{"compound": "Sr3MgGe2O8", "space_group": "C2/c", "system": "at 300 K", "method": "DFT (r2SCAN)", "median mean free path (MFP) of heat-conducting phonons [nm]": 4.8, "κ-weighted median phonon speed [km s⁻¹]": 2.3, "median relaxation time τ of the heat carriers [ps]": 1.9}
{"compound": "BaScS2F", "space_group": "P4/mmm", "system": "evaluated at temperature T = 300 K", "method": "DFT (r2SCAN)", "median mean free path (MFP) of heat-conducting phonons [nm]": 5.8, "κ-weighted median phonon speed [km s⁻¹]": 3.1, "median relaxation time τ of the heat carriers [ps]": 1.8}